Computed values

PBEsol on HSE06 geometries run on C-type Y₂O₃, v_Y, charge +2, spin 3/2, on the Y site with 6 O at a mean 2.28 Å, about C2 symmetry, nucleus: O with 3 Y at 2.17 to 2.23 Å, 3.13 Å from the atom with the most spin, mean of 2 alike (remark: the state is in doubt; the ground state is unsure) finished: isotropic hyperfine parameter a for ¹⁷O = -2.71 MHz, anisotropic part b of the ¹⁷O hyperfine interaction (A∥ = a_iso + 2b) = -6.93 MHz, ¹⁷O nuclear quadrupole coupling e²Qq/h = 1.72 MHz, site spin magnetisation (Voronoi-cell integration) = 0.159 electrons
HISS run on wurtzite AlN (space group P63mc), interstitial C, net spin 1 μB at charge -1 and 0 μB at charge -2, in a metastable form at charge -2 finished: offset ΔQ of the potential energy curve minima for charge states -1 and -2 = 2.32 amu^½ Å, ΔR_max between charge states -1 and -2 = 0.30 Å
r2SCAN with HSE06 band edges run on monoclinic HfZrO₄ (space group P2₁, No. 4), P_O, an ordered alloy, on the 2a site with 2 Zr + 1 Hf + 1 O neighbours at a mean 2.21 Å, in the growth that favours it most, with chemical potentials relative to the elements of 0 eV for P and -3.99 eV for O (remark: not checked against measurements) finished: defect formation energy ΔH_D,q (q = +3, E_F = E_V) = -4.31 eV, defect formation energy ΔH_D,q (q = +2, E_F = E_V) = -1.19 eV, defect formation energy ΔH_D,q (q = +1, E_F = E_V) = 1.20 eV, defect formation energy ΔH_D,q (q = 0, E_F = E_V) = 4.51 eV, defect formation energy ΔH_D,q (q = -1, E_F = E_V) = 7.62 eV, defect formation enthalpy with the Fermi energy at midgap = 4.06 eV
r2SCAN+rVV10 run on gaseous isopropoxodimethylgallium (GaMe2(OiPr)), O atom (bonded to C and Ga), isolated molecule finished: d(O–C) = 1.42 Å, d(O–Ga) = 1.79 Å
transition-state theory on ωB97M-V//r2SCAN+rVV10 run on amorphous Si3N4 with 4.3 NH2 and 4.3 NH per nm², reaction [C2H2N3]* + Mo(CO)6 → [C2H2N3]Mo(CO)5* + CO at a full inhibitor layer of 1,2,4-triazole (bound by triazole + NH2* → C2H2N3* + NH3; 3.4 per nm²), less one molecule per cell,, 1.16 nm² cell, gas at 10 Pa (remark: not checked against measurements; its edge-sharing tetrahedra may be unusually reactive; one patch of a glass that a learned potential made; the slab has a lower form; with estimated vibrations) finished: Arrhenius E_a of the reaction from the adsorbed state at 250 °C = 1.26 eV, log10 k_fwd (k_fwd in s⁻¹, adsorbed reactant) at 250 °C = 0.8, log10 of the rate constant of the reverse reaction in s⁻¹ at 250 °C = 4.1, k_B T² d ln k_des/dT for the gaseous product at 250 °C = 0.21 eV, lg(k_des/s⁻¹) for gaseous product desorption, T = 250 °C = 12.4, decadic logarithm of the reaction probability per incident molecule at 250 °C = -9.1
HSE06 run on corundum (Al₂O₃), Ge_Al, charge 0, spin 1/2, about C3 symmetry, nucleus: Al with 6 O at 1.85 to 1.97 Å, 3.59 Å from the atom with the most spin, mean of 3 alike (remark: this charge is never the stable one; the isotropic part lacks core polarization) finished: ²⁷Al Fermi contact coupling A_iso = 5.54 MHz, axial part b of the aluminum-27 hyperfine interaction (A∥ = A_iso + 2b) = 0.56 MHz
PBE0-D3(BJ)//ωB97X-D3(BJ) run on gas-phase ion-pair formation e⁻ + NHEt → C2H5⁺ + NH⁻ + e⁻, parent molecule: ethylaminyl radical (remark: not checked against measurements) finished: E_th (thermochemical, 0 K) = 11.28 eV
r2SCAN with half a core hole run on glassy InGaZnO₄, O atom (neighbours Ga at 1.81 Å (which has 4 O), Ga at 1.94 Å (5 O), In at 2.07 Å (5 O)), defect-free, quenched sample 6, 1 eV broadening, energy scale calibrated to ZnO's measured peak (remark: not checked against measurements; a learned potential made the glass) finished: cross section at the 1st of 4 maxima in the O K-edge NEXAFS spectrum = 0.98 Mb, X-ray absorption cross-section σ at the 2nd of 4 O K-edge peaks = 0.84 Mb, O K-edge XAS peak height (absolute cross section, 3rd of 4 peaks) = 0.92 Mb, oxygen K-edge X-ray absorption cross section at peak 4 of 4 = 0.72 Mb
ωB97X-D3(BJ) run on gaseous c-C4HF7⁻, doublet, much stretched, anion of: heptafluorocyclobutane finished: minimum Hirshfeld charge on a single F atom = -0.42 e, highest Hirshfeld charge on any F atom = -0.09 e, lowest Hirshfeld spin population among the fluorine atoms = 0.02, maximum Hirshfeld spin population on a single F atom = 0.31
HSE06 run on nitrogen substituting for oxygen in amorphous indium gallium zinc oxide (In:Ga:Zn = 2:1:1), at an O site originally bonded to Zn at 1.99 Å, Zn at 2.02 Å, In at 2.15 Å, In at 2.17 Å (remark: a learned potential made the glass; not checked against measurements, and a related check on crystals missed; one site in one model) finished: reaction energy E_r for occupying the vacant O site from ½N₂ (charge state going from 0 to -1, electron chemical potential at the CBM, negative if downhill) = 0.07 eV, reaction energy E_r for occupying the vacant O site from ½N₂ (charge state going from +2 to -1, electron chemical potential at the CBM, negative if downhill) = -0.52 eV
B3LYP-D4/C-PCM run on H₂O₂-induced oxidation in water of the In–P linkage in an In(OH)₂(H₂O)–PH₂ cluster representing InP, 3 further explicit waters, etchant at 1 mol/L, multistep oxidation (remark: this method missed its lab check; the metal has fewer neighbors than in many solids, so may react far more easily than its film; the metal may hold too few waters; ωB97M-V's barriers on metals are below measured ones) finished: rise in G at 25 °C evaluated between the same two points as the ωB97M-V barrier = 98.0 kJ mol⁻¹
PBEsol run on orthorhombic Li₂In (space group Cmcm, No. 63), r2SCAN structure, axes c < a < b finished: Sharvin conductance per unit area through the (001) plane = 0.577 ×10¹⁵ S/m², Sharvin conductance per unit area through the (100) plane = 0.471 ×10¹⁵ S/m², Sharvin conductance per unit area through the (010) plane = 0.369 ×10¹⁵ S/m², Sharvin conductance per unit area through the (110) plane = 0.466 ×10¹⁵ S/m², Sharvin conductance per unit area through the (101) plane = 0.515 ×10¹⁵ S/m², Sharvin conductance per unit area through the (011) plane = 0.563 ×10¹⁵ S/m²
RPBE//r2SCAN+rVV10 run on MgCl₂(10-14), reaction Mg* + NH3(g) → Mg(NH3)* at a top Mg atom (originally bonded to 5 Cl), 1.56 nm² cell (remark: not checked against measurements) finished: ΔE_uptake of the ligand = -0.73 eV
ωB97M-V//ωB97X-D3(BJ) run on gas-phase electron-impact dissociative ionization GeCl₄(NH₃) + e⁻ → Cl⁺ + GeCl₃(NH₃) + 2e⁻ (remark: not checked against measurements) finished: E_th (thermochemical, 0 K) = 16.36 eV
optB88-vdW//rev-vdW-DF2 run on the reaction ScCp2Cl* + AlI2* → ScCp2* + AlClI2* on Al/Sc-terminated Al3Sc(111) (remark: this method puts whole depositions too far uphill) finished: reaction energy E_rxn, non-interacting separate adsorbates = 0.09 eV
TASK on r2SCAN geometries run on Al-doped 4H-SiC (P6₃mc, 3.0×10²¹ cm⁻³, 6.25% of C sites substituted), periodic array of neutral dopants, site beside 4 Si (hexagonal), at the undoped r2SCAN lattice, site symmetry 3m, no spin-orbit coupling (remark: not checked against measurements; another form is close in energy, and other methods may prefer it) finished: calculated mean energy of the lowest minority-spin impurity band in the gap (above the valence band edge) = 0.62 eV, calculated bottom of the lowest minority-spin impurity band in the gap (above the valence band edge) = -0.06 eV, calculated top of the lowest minority-spin impurity band in the gap (above the valence band edge) = 1.18 eV, lowest in-gap impurity-band occupancy (minority spin) = 100 %, share on Al of the lowest minority-spin impurity band in the gap = 20 %, projected weight on the aluminum dopant's neighbours of the lowest minority-spin impurity band in the band gap = 35 %
PBE0-D3(BJ)//ωB97X-D3(BJ) run on gaseous Mn(CO)4, name: tetracarbonylmanganese (remark: not checked against measurements; a ground state's spin is unsure) finished: IP_vert = 7.46 eV, vertical electron affinity EA_v = 1.62 eV
harmonic transition-state theory on RPBE//rev-vdW-DF2 run on CH₃C(O)₂CHC(CH₃)O* fragmentation step giving CH₃C(CH)O* + CH₃C(O)O* on an Rh(111) slab finished: log10 of the forward rate constant in s⁻¹ at 200 °C = 13.0, log10 of the forward rate constant in s⁻¹ at 300 °C = 13.1, log10 of the forward rate constant in s⁻¹ at 400 °C = 13.1, log10 of the reverse rate constant in s⁻¹ at 300 °C, per site at unit coverages = -5.5
transition-state theory on ωB97M-V//r2SCAN+rVV10 run on OH-terminated amorphous Ta₂O₅ (4.7 OH nm⁻²), reaction OH* + AcOH → OAc* + H2O (AcOH = acetic acid), 1.27 nm² cell, gas at 10 Pa (remark: r2SCAN+rVV10 missed its lab check on sticking probabilities; an approximate top, which may be no true saddle; one patch of a glass that a learned potential made; the slab has a lower form; with estimated vibrations) finished: Arrhenius E_a of the reaction from the adsorbed state at 250 °C = 0.40 eV, log10 k_fwd (k_fwd in s⁻¹, adsorbed reactant) at 250 °C = 8.6, log10 of the rate constant of the reverse reaction in s⁻¹ at 250 °C = 12.2, decadic logarithm of the reaction probability per incident molecule at 250 °C = 0.0
scalar-relativistic r2SCAN run on Cl + Cu system (two neutral atoms in free space), lowest electronic state found, classical scattering by the repulsive part of the potential, Cl striking Cu at rest, by laboratory energy (remark: not checked against measurements) finished: nuclear stopping cross-section S_n(E) at E = 156 eV = 213 eV Å², nuclear stopping cross-section S_n(E) at E = 467 eV = 386 eV Å², nuclear stopping cross-section S_n(E) at E = 1558 eV = 689 eV Å², nuclear stopping cross-section S_n(E) at E = 4674 eV = 986 eV Å²
RPBE run on phosphorus atom replacing aluminum at the Σ3 [1-10](112) symmetric tilt grain boundary in IrAl of CsCl type, one solute atom per 0.88 nm² (remark: not checked against measurements) finished: Rice-Wang change in work of separation per solute atom, solute at its most stable site on either fracture surface (negative if embrittling) = -2.10 eV
ωB97M-V//ωB97X-D3(BJ) run on the gas-phase oxidative addition Ru(C2H5)Cp(CO) + HI → RuH(C2H5)CpI(CO) (remark: this method missed its lab check on activation energies) finished: singlet TS enthalpy relative to isolated reactants (T = 298 K) = 18.3 kJ mol⁻¹
r2SCAN+rVV10 run on free-standing (100) slab of tetragonal (P42/nmc) ZrO₂ with 8 cation layers, indexed on a 3.6 × 3.6 × 5.2 Å cell, with 3 HCl taken up on each face per 37 Å² cell (remark: not checked against measurements) finished: surface stress σ_s parallel to the 5.20 Å side of the cell (+ tensile, − compressive) = -1.88 N/m, surface stress τ transverse to the 5.20 Å unit-cell edge (τ > 0 tensile) = 0.81 N/m, surface shear stress magnitude along the 5.20 Å cell vector = 0.05 N/m
LDA run on wurtzite AlN with Si on 2.08% of the cation sites and C on 2.08% of the anion sites, stress-free, one quasi-random Al47SiCN47 cell, single domain (remark: not checked against measurements) finished: e33 = 1.65 C/m², e31 = -0.66 C/m², e15 = -0.36 C/m², thin-film piezoelectric stress constant e31,f (clamped) = -1.16 C/m²
PBEsol run on otherwise clean Si(001)-2×1, band of the bend of GeH bonded to Ge and two Si (2 modes per cell) at the reacting site before the step Cl* + H* → HCl(g) (at the two atoms of one dimer (Ge-Cl and Ge-H)), 2.4 nm² cell (remark: not checked against measurements; rough, from few k-points) finished: sum of the two in-plane components of the infrared intensity per cell = 840 km/mol
r2SCAN+rVV10 run on NEt3 adsorbed on α-cristobalite SiO2(101) with 4.9 single silanols per nm², coverage 0.61 per nm², intact finished: E_def(surface) = 0.40 eV, adsorbate deformation energy = 0.04 eV, adsorbate-surface interaction energy relative to the deformed fragments = -1.47 eV, nonlocal correlation contribution to the adsorption energy (dispersion) = -0.35 eV
r2SCAN+rVV10 run on amorphous Si₂N₂O terminated with 1.7 NH₂, 3.4 OH and 3.4 NH groups per nm², etch step (*NH)2(*O)SiF + HF(g) → (*NH)(*O)SiF2 + *NH2 (HF breaking the Si-N back bond), at the Si that starts bonded to F at 1.59, O at 1.64, N at 1.69 and N at 1.71 Å, whose 1.71 Å bond breaks, 1.18 nm² cell (remark: this method missed its lab check on barriers; its edge-sharing tetrahedra may be unusually reactive; one patch of a glass that a learned potential made; one site of one small amorphous model; the surface is metastable, as it has a lower form) finished: energy barrier from the adsorbed reactants to the transition state = 0.94 eV, energy of the transition state with respect to the infinitely separated reactants = 0.28 eV, E_a (reverse) = 1.60 eV
ωB97M-V//ωB97X-D3(BJ) run on gas-phase electron-impact dissociative ionization HfF₂(NH₃) + e⁻ → NH₃⁺ + HfF₂ + 2e⁻ (remark: not checked against measurements; the spin-orbit correction may lower a closed shell slightly too much) finished: E_th (thermochemical, 0 K) = 10.97 eV
r2SCAN+rVV10 run on freestanding (011)-oriented HfO₂ thin film 8 cation layers thick, cut from the ferroelectric orthorhombic Pca2_1 phase, polar axis c, with 1 × (F⁻ added on the positive face and O replaced by F on the negative face) per 37 Å² cell (remark: not checked against measurements) finished: average cation Bader charge in cation layer 7 (counted from the positive polar surface) = 2.68 e, average cation Bader charge in cation layer 8 (counted from the positive polar surface) = 2.61 e
HSE06 run on 4H-SiC (space group P6₃mc, No. 186), v_Si-P_Si pair, 4H polytype, charge -2, spin 1/2, on the hexagonal site of Si and the quasi-cubic site of Si, about C1 symmetry, nucleus: Si with 4 C at 1.83 to 1.90 Å, 1.83 Å from the atom with the most spin (remark: the isotropic part lacks core polarization) finished: ²⁹Si principal hyperfine coupling constant (smallest in magnitude) = 32.0 MHz, median-magnitude eigenvalue of A(²⁹Si) = 32.5 MHz, largest-magnitude principal value of the ²⁹Si hyperfine tensor = 34.8 MHz
r2SCAN run on In2O3 (Ia-3) with Hf on 3.12% of the In sites (9.5×10²⁰ cm⁻³), periodic array of neutral dopants, site beside 6 O, at the undoped r2SCAN lattice, site symmetry 2, no spin-orbit coupling (remark: not checked against measurements; another form is close in energy, and other methods may prefer it) finished: ΔE_VBM (doped minus undoped, host cores aligned) = -0.043 eV, unfolded spectral weight of the valence band maximum = 93 %, proportion of the VBM wavefunction residing on Hf = 0.1 %, energy shift of the bottom of the conduction band on doping, with the cores of the host atoms lined up = 0.030 eV, retained spectral weight at the conduction band minimum (CBM) = 99 %, atom-projected weight of Hf at the conduction band edge E_C = 0.8 %
PW6B95-D3(BJ)//ωB97X-D3(BJ) run on intermediate of the gas-phase silylation Rh(C2H4)2Cp + SiH4 → Rh(C2H4)2(SiH3) + CpH, singlet, whose only reacting bonds are the old Rh-C and the new Rh-Si (remark: not checked against measurements) finished: ΔH(298 K) relative to separated reactants = 79.2 kJ mol⁻¹